formula; space group; functional; result
Mg2HgZn3O6; C2; HSE06@PBE; calculated bandgap 2.2 eV
ZrMoN2; P-6m2; DFT-PBE; lowest ω_opt(Γ) (< 0 if imaginary) 120.5 cm^-1